Computed values

Crystal & System & measured & Functional & Lattice constant a [Å] & Lattice constant c [Å] & Density [g/cm³] & Mean distance to the nearest neighbour [Å] & Shortest distance from Al to its first shell of neighbours [Å] & Longest distance from Al to its first shell of neighbours [Å] \\
\hline
delta-Al$_{3}$Pd$_{2}$ & at a pressure of 4.5 GPa & Al3Pd2 (D5_13, P-3m1) at ambient pressure: a = 4.219, c = 5.161 Å; Al3Pd2 (P-3m1) at ambient pressure: density 6.132 g/cm³ (X-ray) & r²SCAN & 4.167 & 5.129 & 6.324 & 2.509 & 2.502 & 3.017 \\